DFT results

| compound | symmetry | case | method | result |
|---|---|---|---|---|
| rhombohedral CuGaTi2O6 | R3 | - | PBEsol | volume per atom 10 Å3/atom |
| monoclinic Ag4HgGe2O7 | Cc | - | MACE-MPA-0+D3(BJ) (machine-learned potential) | min. optical phonon freq. at Γ (imag. as negative) 21.39 cm^-1 |
| monoclinic Ga2Al4N3As3 | Cm | - | r2SCAN | volume per atom 16 Å3/atom |
| tetragonal Os4Pt5 | I4/mmm | - | PET-OMat-S (machine-learned potential) | volume per atom 15 Å3/atom |
| hexagonal HgBeP | P63/mmc | - | optPBE-vdW | ΔHf 0.1 eV/atom |
| cubic Mn3Si (trimanganese silicide) | Fm-3m | - | PBEsol+DMFT | largest local d moment surviving at long times in the paramagnet 2.223 μ_B; max. instantaneous d moment 2.699 μ_B |
| Pd3Sb2Sn3 | R-3m | - | PBEsol | density ρ 9.066 g/cm3; mean nearest-neighbor separation 2.865 Å; cell length a 6.845 Å; unit cell dimension c 12.45 Å; average nearest-neighbor distance at the 6-coordinate Sb site 2.865 Å |
| orthorhombic CuAgC4N6 | Amm2 | +1% biaxial strain parallel to (001) | r2SCAN | longest Ag bond length in the first coordination shell 2.034 Å |